First-principles data

Crystal	Symmetry	Functional	Result
hexagonal intermetallic BaMg₃Rh₂	P6/mmm	r2SCAN	average partial charge on barium by Bader partitioning 1.13 e; average partial charge on magnesium by Bader partitioning 1.37 e; average partial charge on rhodium by Bader partitioning -2.62 e
tetragonal lanthanum magnesium nickel silicide (La₂MgNi₄Si₃)	P4̄m2	r2SCAN	average partial charge on lanthanum by Bader partitioning 1.48 e; average partial charge on magnesium by Bader partitioning 1.49 e; average partial charge on nickel by Bader partitioning -0.79 e; average partial charge on silicon by Bader partitioning -0.42 e
tetragonal intermetallic Mg₇In	I4/mmm	r2SCAN	average partial charge on magnesium by Bader partitioning 0.48 e; average partial charge on indium by Bader partitioning -3.38 e
tetragonal titanium molybdenum germanide (Ti₂MoGe)	P4/mmm	r2SCAN	average partial charge on titanium by Bader partitioning 1.14 e; average partial charge on molybdenum by Bader partitioning -0.99 e; average partial charge on germanium by Bader partitioning -1.28 e